Computed values

formula	symmetry	system	functional	result
Ti2InN MAX phase	-	carbon incorporated on the nitrogen sublattice (C_{N}), doped with 25% carbon	PBE	unit-cell edge length a 3.122 Å; cell length c 13.99 Å; average of the 6 shortest interatomic distances from the doping site 2.120 Å; ΔV/V (per-atom volumes) 1.375 %
InGaN2	Pmc21	-	PBEsol	unit-cell edge length a 3.336 Å; unit-cell parameter b 5.836 Å; cell length c 5.443 Å; crystallographic density Dx 6.662 g/cm^3; average nearest-neighbor distance ⟨dNN⟩ 1.997 Å; shortest interatomic distance 1.942 Å
δ-WN	-	niobium incorporated on the tungsten sublattice (Nb_{W}), 1/18 substitution	PBEsol	unit-cell edge length a 2.853 Å; cell length c 2.874 Å; average of the 6 shortest interatomic distances from the doping site 2.199 Å; ΔV/V (per-atom volumes) 0.242 %
MoWS2Se2	P-3m1, no. 164	-	PBE+D3(BJ)	unit-cell edge length a 3.212 Å; cell length c 24.86 Å